DFT results

HSE06 ΔSCF on r2SCAN+rVV10 geometries run on clean m-ZrO2(-111), C atom (bonded to 2 H, C and Zn) of intact adsorbed ZnEt2, 0.75 nm⁻² coverage (remark: not checked against measurements) finished: core-level binding-energy shift of C 1s with respect to C bonded to 2 H, C and Zn in ZnEt2 vapor = -0.75 eV
r2SCAN ΔSCF on r2SCAN+rVV10 geometries run on clean m-HfO2(-111), C atom (in C3H7O; bonded to 3 H and C; one of 2 alike) of the adsorbed product of the step Ti(OiPr)4 → Ti(OiPr)3* + OiPr*, 0.76 nm⁻² coverage (remark: not checked against measurements; the product may have lower forms) finished: core-level C 1s binding-energy shift (relative to C bonded to 3 H and C in gaseous Ti(OiPr)4) = -0.59 eV, initial-state part of the C 1s shift (relative to C bonded to 3 H and C in gaseous Ti(OiPr)4) = 0.37 eV, final-state (screening) part of the C 1s shift (relative to C bonded to 3 H and C in gaseous Ti(OiPr)4) = -0.96 eV
PBEsol ΔSCF on r2SCAN+rVV10 geometries run on α-quartz SiO2(10-10) with 7.6 vicinal silanols per nm², C atom (in C5H16NSi, which has no bond to the surface; bonded to 3 H and Si; C-Si 1.85 Å; one of 2 alike) of reacted SiMe3(NMe2) (turned into C5H16NSi (with H from the slab, with no bond to the surface)), coverage 0.76 per nm² (remark: not checked against measurements; other products may be lower) finished: ΔBE(C 1s) vs. C bonded to 3 H and 1 Si in Me3SiNMe2(g) = 0.67 eV
HSE06 ΔSCF on r2SCAN geometries run on 4H-SiC, As–Ga defect pair (AsSi–GaSi), 4H polytype, charge 0, on the Si site with 4 C at 1.88 to 1.89 Å and the Si site with 4 C at 1.89 to 1.90 Å, atom: C with 2 Si at 1.86 Å, 1 As at 1.89 Å and 1 Ga at 2.01 Å, 1.9 Å from the defect (remark: such values missed their lab check) finished: C 1s XPS chemical shift vs. the equivalent site in the defect-free crystal = 0.20 eV, ΔEB(C 1s) relative to the perfect-crystal C site average = 0.23 eV
PBEsol ΔSCF on r2SCAN+rVV10 geometries run on bare Ge(100), with buckled dimers (p(2×2)), C atom (bonded to 3 H and C) of intact adsorbed EtCOOH, coverage 0.78 per nm² (remark: not checked against measurements) finished: core-level C 1s binding-energy shift relative to C bonded to 3 H and C in gaseous EtCOOH = -0.83 eV